Calculated properties

* monoclinic HfO2 in P21/c, interstitial Ni, charge +3, spin 1/2, about C1 symmetry, nucleus: Ni with 4 O at 1.83 Å and 2 Hf at 2.56 to 2.61 Å, part of the defect and with the most spin: HSE06 (remark: transition-metal guests' couplings missed their lab check; much of the isotropic part may be the PAW potential's error; the orbital term is left out, and may be large) principal ⁶¹Ni hyperfine value (smallest in size) -38.8 MHz, principal ⁶¹Ni hyperfine value (middle in size) -57.5 MHz, principal ⁶¹Ni hyperfine value (largest in size) -251 MHz, core-polarization part of the isotropic ⁶¹Ni hyperfine coupling 91.4 MHz
* 4H-silicon carbide, Ni on the Si site ($\mathrm{Ni_{Si}}$), 4H polytype, charge -1, spin 3/2, on the hexagonal site of Si, about C3v symmetry, nucleus: Ni with 4 C at 1.97 to 1.99 Å, part of the defect and with the most spin: HSE06 (remark: transition-metal guests' couplings missed their lab check; much of the isotropic part may be the PAW potential's error; the orbital term is left out, and may be large) principal ⁶¹Ni hyperfine value (smallest in size) 38.9 MHz, principal ⁶¹Ni hyperfine value (middle in size) 38.9 MHz, principal ⁶¹Ni hyperfine value (largest in size) 39.4 MHz, core-polarization part of the isotropic ⁶¹Ni hyperfine coupling 47.7 MHz